compound & symmetry & functional & result \\
\hline
AgPdSe₂ & R3̄m, rhombohedral & r2SCAN & average net Bader charge per Ag atom 0.38 e; average net Bader charge per Pd atom 0.31 e; average net Bader charge per Se atom -0.34 e \\
Mg5Pd4Ga & P4/mmm & r2SCAN & average net Bader charge per Mg atom 1.58 e; average net Bader charge per Pd atom -1.66 e; average net Bader charge per Ga atom -1.26 e \\
germanium dioxide (GeO₂) & Ima2, orthorhombic & r2SCAN & average net Bader charge per Ge atom 2.55 e; average net Bader charge per O atom -1.28 e \\
C₂₈H₂₂Cd₃O₂₀P₄ & P1̄, triclinic & r2SCAN+rVV10 & average net Bader charge per Cd atom 1.44 e; average net Bader charge per H atom 0.25 e; average net Bader charge per C atom 0.12 e; average net Bader charge per P atom 3.67 e; average net Bader charge per O atom -1.39 e \\
Cs2ZnV3F12 & R-3m & r2SCAN+U & average net Bader charge per Cs atom 0.95 e; average net Bader charge per Zn atom 1.54 e; average net Bader charge per V atom 1.98 e; average net Bader charge per F atom -0.78 e \\
roquesite (copper indium sulfide) & - & r2SCAN & average net Bader charge per Cu atom 0.53 e; average net Bader charge per In atom 1.30 e; average net Bader charge per S atom -0.92 e \\
Y₃Ir₂Pd & Cmmm, orthorhombic & r2SCAN & average net Bader charge per Y atom 1.68 e; average net Bader charge per Ir atom -1.85 e; average net Bader charge per Pd atom -1.33 e \\
C6O3N6 & P63/m & r2SCAN+rVV10 & average net Bader charge per C atom 0.76 e; average net Bader charge per O atom -1.20 e; average net Bader charge per N atom -0.16 e \\